DFT results

* amorphous HfO2 surface bearing 6.7 OH groups per nm², reaction [C6H6N]* + HfCpCl3 → Cl* + [C6H6N]Hf(C5H5)Cl2 (HfCpCl3 = trichloro(cyclopentadienyl)hafnium) at a full inhibitor layer of aniline (bound by aniline + OH* → C6H6N* + H2O; 4.2 per nm²), 1.19 nm² cell, gas at 10 Pa: transition-state theory on r2SCAN+rVV10 (remark: not checked against measurements; one patch of a glass that a learned potential made; with estimated vibrations) log10 of the site-normalized net reaction rate in s⁻¹ at 150 °C, with competing channels neglected -12.8, log10 of the site-normalized net reaction rate in s⁻¹ at 250 °C, with competing channels neglected -10.9, log10 of the site-normalized net reaction rate in s⁻¹ at 350 °C, with competing channels neglected -9.6
* Si(100)(2×1) saturated with one OH/H pair per dimer (all OH on one side of the row), reaction O-H* + MoCl5 → O-MoCl4* + HCl at a full inhibitor layer of (dimethylamino)trimethylsilane (bound by SiMe3(NMe2) + H* → SiC3H9* + C2H7N; 3.4 per nm²), less one molecule per cell,, 1.18 nm² cell, gas at 10 Pa: transition-state theory on HSE06-D3(BJ)//r2SCAN+rVV10 (remark: not checked against measurements; an electron may have moved between the precursor and the surface; its electronic state is in doubt; with estimated vibrations) log10 of the site-normalized net reaction rate in s⁻¹ at 250 °C, with competing channels neglected -4.3, log10 of the site-normalized net reaction rate in s⁻¹ at 400 °C, with competing channels neglected -3.7, log10 of the site-normalized net reaction rate in s⁻¹ at 550 °C, with competing channels neglected -3.3
* bare Cu(111), reaction Ru(tmm)(CO)3 → Ru(CO)3* + tmm* (Ru(tmm)(CO)3 = tricarbonyl(trimethylenemethane)ruthenium) at a full inhibitor layer of p-toluidine (bound by toluidine → C7H8N* + ½ H2; 4.0 per nm²), less one molecule per cell,, 1.48 nm² cell, gas at 10 Pa: transition-state theory on rev-vdW-DF2//r2SCAN+rVV10 (remark: not checked against measurements; from a constrained structure, not a true saddle; the inhibitors move aside, over an unknown barrier; the product can fall back, so it assumes a further step that takes 1 s; the top may be a constrained point on the way into the layer; with estimated vibrations) log10 of the site-normalized net reaction rate in s⁻¹ at 150 °C, with competing channels neglected -15.6, log10 of the site-normalized net reaction rate in s⁻¹ at 250 °C, with competing channels neglected -15.2, log10 of the site-normalized net reaction rate in s⁻¹ at 350 °C, with competing channels neglected -14.8
* W (110), bare, reaction Hf(NMe2)4 → Hf(NMe2)3* + NMe2* (Hf(NMe2)4 = tetrakis(dimethylamido)hafnium) at a full inhibitor layer of CF3C2H4SH (bound by CF3C2H4SH → C3H4SF3* + ½ H2; 6.1 per nm²), 1.48 nm² cell, gas at 10 Pa: transition-state theory on optB88-vdW//r2SCAN+rVV10 (remark: not checked against measurements; a surface atom is drawn up, over an unknown barrier; from a constrained structure, not a true saddle; the final products' energy is unknown; with estimated vibrations) log10 of the site-normalized net reaction rate in s⁻¹ at 150 °C, with competing channels neglected -113.1, log10 of the site-normalized net reaction rate in s⁻¹ at 250 °C, with competing channels neglected -92.8, log10 of the site-normalized net reaction rate in s⁻¹ at 350 °C, with competing channels neglected -79.0
* bare TiN(100), reaction MoO2(acac)2 → MoO2(acac)* + acac* (MoO2(acac)2 = bis(acetylacetonato)dioxomolybdenum), 1.78 nm² cell, gas at 10 Pa: transition-state theory on r2SCAN+rVV10 (remark: this method missed its lab check on sticking probabilities; a higher saddle may lie on the way; crowded by its periodic images; the adsorbed molecule has a nearly broken bond; the product can fall back, so it assumes a further step that takes 1 s; the saddle may be that of another motion) log10 of the site-normalized net reaction rate in s⁻¹ at 150 °C, with competing channels neglected -5.1, log10 of the site-normalized net reaction rate in s⁻¹ at 250 °C, with competing channels neglected -4.0, log10 of the site-normalized net reaction rate in s⁻¹ at 350 °C, with competing channels neglected -3.3, log10 of the site-normalized net reaction rate in s⁻¹ at 450 °C, with competing channels neglected -2.8
* (0001) surface of wurtzite CoO bearing 5.7 bridging OH groups per square nanometre, representing cobalt native oxide, reaction HfCl4 → HfCl3* + Cl* at a full inhibitor layer of 3-hexyne (bound by hexyne + H* → C6H11*; 2.8 per nm²), 1.40 nm² cell, gas at 10 Pa: transition-state theory on r2SCAN+rVV10 (remark: not checked against measurements; from a constrained structure, not a true saddle; in the adsorbed product the ligand only bridges to the surface; the product can fall back, so it assumes a further step that takes 1 s; the top may be a constrained point on the way into the layer; the top of the way in, as none of the reaction's own was located; with estimated vibrations) log10 of the site-normalized net reaction rate in s⁻¹ at 150 °C, with competing channels neglected -6.2, log10 of the site-normalized net reaction rate in s⁻¹ at 250 °C, with competing channels neglected -7.5, log10 of the site-normalized net reaction rate in s⁻¹ at 350 °C, with competing channels neglected -8.3
* hydroxylated hexagonal La2O3(0001), with 10.0 OH per nm², reaction [C6H6N]* + Ru(EtCp)2 → EtCp* + [C6H6N]Ru(EtCp) (Ru(EtCp)2 = bis(ethylcyclopentadienyl)ruthenium) at a full inhibitor layer of aniline (bound by aniline + OH* → C6H6N* + H2O; 3.3 per nm²), 1.20 nm² cell, gas at 10 Pa: transition-state theory on ωB97M-V//r2SCAN+rVV10 (remark: not checked against measurements; from a constrained structure, not a true saddle; the final products' energy is unknown; the slab has a lower form; the surface has many forms, and lower ones may exist; with estimated vibrations) log10 of the site-normalized net reaction rate in s⁻¹ at 150 °C, with competing channels neglected -60.4, log10 of the site-normalized net reaction rate in s⁻¹ at 250 °C, with competing channels neglected -49.1, log10 of the site-normalized net reaction rate in s⁻¹ at 350 °C, with competing channels neglected -41.5
* SiOCH, modeled as methylated amorphous SiO2 with 2.8 Si-CH3 and 1.4 OH per nm², reaction O-H* + Co(iPr-amd)2 → O-Co(iPr-amd)* + HiPr-amd (Co(iPr-amd)2 = bis(N,N'-diisopropylacetamidinato)cobalt), 1.45 nm² cell, gas at 10 Pa: transition-state theory on optB88-vdW//r2SCAN+rVV10 (remark: r2SCAN+rVV10 missed its lab check on sticking probabilities; one patch of a glass that a learned potential made; the slab may have a lower form) log10 of the site-normalized net reaction rate in s⁻¹ at 150 °C, with competing channels neglected 4.1, log10 of the site-normalized net reaction rate in s⁻¹ at 250 °C, with competing channels neglected 4.1, log10 of the site-normalized net reaction rate in s⁻¹ at 350 °C, with competing channels neglected 4.0, log10 of the site-normalized net reaction rate in s⁻¹ at 450 °C, with competing channels neglected 3.7
* Mo (110), bare, reaction MoCl5 → MoCl4* + Cl* at a full inhibitor layer of octylphosphonic acid (bound by OctPO3H2 → PC8H18O3* + ½ H2; 5.9 per nm²), less one molecule per cell,, 1.54 nm² cell, gas at 10 Pa: transition-state theory on r2SCAN+rVV10 (remark: not checked against measurements; a product has no bond to the surface, and might desorb; each molecule is taken to wait as the bound ion; from a constrained structure, not a true saddle; the adsorbed precursor is ionized, so this holds only at about one per cell; the reference layer relaxed to a lower form; the top may be a constrained point on the way into the layer; with estimated vibrations) log10 of the site-normalized net reaction rate in s⁻¹ at 250 °C, with competing channels neglected -4.4, log10 of the site-normalized net reaction rate in s⁻¹ at 400 °C, with competing channels neglected -2.5, log10 of the site-normalized net reaction rate in s⁻¹ at 550 °C, with competing channels neglected -2.2
* Ge(100)-(2×1), with one H on each dimer atom, reaction Ge-H* + Si2H6 → Ge-SiH2(SiH3)* + H2, 1.28 nm² cell, gas at 10 Pa: transition-state theory on ωB97M-V//r2SCAN+rVV10 (remark: r2SCAN+rVV10 missed its lab check on sticking probabilities; other bonds change too) log10 of the site-normalized net reaction rate in s⁻¹ at 150 °C, with competing channels neglected -20.2, log10 of the site-normalized net reaction rate in s⁻¹ at 250 °C, with competing channels neglected -16.0, log10 of the site-normalized net reaction rate in s⁻¹ at 350 °C, with competing channels neglected -13.1, log10 of the site-normalized net reaction rate in s⁻¹ at 450 °C, with competing channels neglected -11.0
* bare cubic TaN(100), distorted, reaction aniline → NHPh* + H* (by N-H scission, on the surface's metal atoms), 1.54 nm² cell, gas at 10 Pa: transition-state theory on optB88-vdW//r2SCAN+rVV10 (remark: r2SCAN+rVV10 missed its lab check on sticking probabilities; a structure isn't fully relaxed; assumes that the H is carried off; its electronic state is in doubt; the ideal slab's distortion is peculiar to this cell; with estimated vibrations) log10 of the site-normalized net reaction rate in s⁻¹ at 150 °C, with competing channels neglected -1.2, log10 of the site-normalized net reaction rate in s⁻¹ at 250 °C, with competing channels neglected 1.7, log10 of the site-normalized net reaction rate in s⁻¹ at 350 °C, with competing channels neglected 3.6, log10 of the site-normalized net reaction rate in s⁻¹ at 450 °C, with competing channels neglected 4.2
* amorphous Si3N4 with surface densities of 4.3 NH2 and 4.3 NH per nm², reaction APTES → SiC9H23NO3* (in which the surface's N-Si bond parts; APTES = (3-aminopropyl)triethoxysilane), 1.16 nm² cell, gas at 10 Pa: transition-state theory on HSE06-D3(BJ)//r2SCAN+rVV10 (remark: r2SCAN+rVV10 missed its lab check on sticking probabilities; crowded by its periodic images; its edge-sharing tetrahedra may be unusually reactive; one patch of a glass that a learned potential made; other bonds change too; the product can fall back, so it assumes a further step that takes 1 s; the slab has a lower form) log10 of the site-normalized net reaction rate in s⁻¹ at 350 °C, with competing channels neglected -4.3, log10 of the site-normalized net reaction rate in s⁻¹ at 450 °C, with competing channels neglected -5.8